Calculated properties

[HSE06] Mo2RhNi5 (Amm2): average DOS within approximately ±0.2 eV of the Fermi level = 0.380 states/eV per atom
[TASK] HfZrMoSe6 (R3): average DOS within approximately ±0.2 eV of the Fermi level = 0.344 states/eV per atom, spin polarisation near the Fermi level = 95.85 %, largest single-site spin moment (m_max) = 2.022 μ_B
[GFN1-xTB (tight binding)] 1T-NbSe2 (P-3m1), -2.4% uniaxial strain along [11-20]: average DOS within approximately ±0.2 eV of the Fermi level = 1.181 states/eV per atom, average electron speed at the Fermi level = 2.167 10⁵ m/s, strain energy = 1.102 meV atom⁻¹, uniaxial stress (tension positive) = -0.969 GPa
[TPSS] HfZrAl (P63/mmc): average DOS within approximately ±0.2 eV of the Fermi level = 0.937 states/eV per atom
[HSE06] MoTe2, 2D sheet: average DOS within approximately ±0.2 eV of the Fermi level = 0.097 states/eV per atom
[PBEsol] SrAg6As2 (P4/mmm), at 12 GPa: average DOS within approximately ±0.2 eV of the Fermi level = 0.344 states/eV per atom
[HSE06] B19 NbPt: average DOS within approximately ±0.2 eV of the Fermi level = 0.566 states/eV per atom, average electron speed at the Fermi level = 6.162 10⁵ m/s
[HSE06] V5Ru3 (P4/mmm), +2.25% biaxial strain in the (001) plane, other dimensions held: average DOS within approximately ±0.2 eV of the Fermi level = 0.725 states/eV per atom, strain energy = 25.84 meV atom⁻¹, average in-plane stress (tensile positive) = 13.42 GPa
[AM05] Co2PdSi2 (P4/mbm): average DOS within approximately ±0.2 eV of the Fermi level = 0.545 states/eV per atom
[MS-B86bl] Ir2Mg3Sc3 (P-62m): average DOS within approximately ±0.2 eV of the Fermi level = 0.663 states/eV per atom
[LDA] Se2Te2WZr (P-3m1): average DOS within approximately ±0.2 eV of the Fermi level = 0.519 states/eV per atom
[HSE06] Ca3Te4Y (Cmmm): average DOS within approximately ±0.2 eV of the Fermi level = 0.245 states/eV per atom
[AM05] GaGeRh2Y (P4/nmm), on the lattice of YRh2GaSi: average DOS within approximately ±0.2 eV of the Fermi level = 0.611 states/eV per atom
[LDA] OsPdSc2 (P4/mmm): average DOS within approximately ±0.2 eV of the Fermi level = 0.304 states/eV per atom
[r²SCAN+rVV10] Ni2PtTa (P4/mmm): average DOS within approximately ±0.2 eV of the Fermi level = 1.137 states/eV per atom, average electron speed at the Fermi level = 2.079 10⁵ m/s
[HSE06] HfSn4TiZr4 (P4/m): average DOS within approximately ±0.2 eV of the Fermi level = 0.621 states/eV per atom
[r2SCAN] Al5IrTi4 (P4/mmm): average DOS within approximately ±0.2 eV of the Fermi level = 0.749 states/eV per atom
[PBEsol] SnHfMoS6 (P3m1): average DOS within approximately ±0.2 eV of the Fermi level = 0.211 states/eV per atom
[r2SCAN] Co7Pt (P-6m2): average DOS within approximately ±0.2 eV of the Fermi level = 0.758 states/eV per atom, spin polarisation near the Fermi level = -65.08 %, largest single-site spin moment (m_max) = 1.907 μ_B
[optPBE-vdW] MnP-type SV: average DOS within approximately ±0.2 eV of the Fermi level = 0.946 states/eV per atom
[r2SCAN] CuScTi (P-62m): average DOS within approximately ±0.2 eV of the Fermi level = 0.833 states/eV per atom, spin polarisation near the Fermi level = 46.79 %, largest single-site spin moment (m_max) = 0.810 μ_B
[N12-SX] MnNiP2Y (I-4m2): average DOS within approximately ±0.2 eV of the Fermi level = 0.227 states/eV per atom
[vdW-DF-C09] FeNiPd2 (P2/m), at 4 GPa: average DOS within approximately ±0.2 eV of the Fermi level = 0.977 states/eV per atom, average electron speed at the Fermi level = 2.994 10⁵ m/s, spin polarisation near the Fermi level = -70.23 %, largest single-site spin moment (m_max) = 2.961 μ_B
[r2SCAN] Se2Ti, 2D sheet: average DOS within approximately ±0.2 eV of the Fermi level = 0.263 states/eV per atom
[vdW-DF-cx] AlNi4W (F-43m), on the lattice of WMn4Al: average DOS within approximately ±0.2 eV of the Fermi level = 1.113 states/eV per atom, spin polarisation near the Fermi level = -1.32 %
[r2SCAN] BeNi2Si (P4/mmm): average DOS within approximately ±0.2 eV of the Fermi level = 0.421 states/eV per atom, average electron speed at the Fermi level = 6.523 10⁵ m/s, polycrystalline shear modulus in the Voigt-Reuss-Hill approximation = 67.49 GPa, Young's modulus E in the Hill approximation = 182.6 GPa, elastic stiffness constant C11 = 228.7 GPa, elastic stiffness constant C12 = 204.1 GPa
[rMS-RPBEl] FePd5 (P4/mmm): average DOS within approximately ±0.2 eV of the Fermi level = 1.095 states/eV per atom, spin polarisation near the Fermi level = -34.06 %, largest single-site spin moment (m_max) = 3.199 μ_B
[PBEsol] Ru3Ga2B2 (Cmmm), +2.4% uniaxial strain along [001]: average DOS within approximately ±0.2 eV of the Fermi level = 0.527 states/eV per atom, strain energy = 5.589 meV atom⁻¹, uniaxial stress (tension positive) = 5.189 GPa
[WC] Fe (Fm-3m), +1.5% uniaxial strain along [111]: average DOS within approximately ±0.2 eV of the Fermi level = 1.628 states/eV per atom, average electron speed at the Fermi level = 3.745 10⁵ m/s, spin polarisation near the Fermi level = -9.24 %
[SOGGA11] CN4Ta5 (R-3m), at 3 GPa: average DOS within approximately ±0.2 eV of the Fermi level = 0.351 states/eV per atom
[HSE06] ordered Cd0.5Hg0.5Te (P4/mmm): average DOS within approximately ±0.2 eV of the Fermi level = 0.360 states/eV per atom, average electron speed at the Fermi level = 7.308 10⁵ m/s
[vdW-DF-C09] In4Ti5 (I4/mmm), +6.75% shear strain between [100] and [001]: average DOS within approximately ±0.2 eV of the Fermi level = 0.801 states/eV per atom